First-principles data

Formula & Space group & System & Functional & Remark & Result \\
\hline
ScTaN2O & Ima2 & - & SevenNet-0 (machine-learned potential) & doubtful & formation enthalpy -1.9 eV/atom \\
O6 Sc1 Sr2 Ta1 & P4/mmm & - & DFT (LDA) & - & conduction-band effective mass 0.55 m₀ \\
Al1 In3 S4 & Pm$\bar{3}$m & - & PET-OMat-S (machine-learned potential) & - & formation enthalpy -0.4 eV/atom \\
Sr4SeSBr4 & C2/m & - & HSE06+D3 & - & density 3.824 g/cc; average nearest-neighbour interatomic distance 3.036 Å; unit-cell parameter a 20.05 Å; unit-cell edge length b 4.436 Å; lattice parameter c 7.691 Å; conventional-cell β 97.29 degrees \\
cadmium selenide (CdSe) & P4$_{2}$/mnm & [110]–[001] shear strain: +1.2% & hybrid DFT (HSE06) & without LO-TO splitting & maximum zone-center phonon frequency (no LO-TO splitting) 190 cm-1 \\
Be1 Br1 I3 Zn1 & P1 & - & r²SCAN+D3(BJ) & without LO-TO splitting & maximum zone-center phonon frequency (no LO-TO splitting) 462 cm-1 \\
Ag2 I5 Rb3 & Immm & - & DFT (r2SCAN) & - & atomic volume 40 Å3/atom \\
Fe1 Mn1 Si8 & Cmmm & - & PET-OMat-S (machine-learned potential) & - & formation enthalpy -0.1 eV/atom \\
LiAlI4 & I-4 & -1.5% biaxial strain in the (100) plane & r²SCAN+D3(BJ)-ATM & - & total energy per atom referenced to zero strain 1.002 meV atom⁻¹; mean in-plane normal stress in the tension-positive convention -0.282 GPa \\
B2 Mo2 W1 & P4/mbm & - & DFT-PBEsol & - & formation enthalpy -0.4 eV/atom \\
K1 Rb1 Se1 & F$\bar{4}$3m & - & DFT (r2SCAN) & - & conduction-band effective mass 0.34 m₀ \\
Al5 As1 N2 P2 & I$\bar{4}$m2 & - & r²SCAN+D4 & - & calculated E$_{g}$ 1.5 eV \\
At1 Cu1 & F$\bar{4}$3m & - & DFT (r2SCAN) & - & atomic volume 30 Å3/atom \\
Mo6 Ta1 & R$\bar{3}$m & (0001)-plane biaxial strain: +2%, cell clamped out of plane & EAM (force field) & - & total energy per atom referenced to zero strain 22.20 meV atom⁻¹; mean in-plane normal stress in the tension-positive convention 10.68 GPa \\
tau-manganese aluminum & - & - & r²SCAN+SOC & - & net magnetic moment μ 1.4 μ_B/atom \\
B4 In1 P4 Sb1 & Imm2 & - & DFT (LDA) & - & density of states within about 0.2 eV of the Fermi energy 0.091 states/eV per atom \\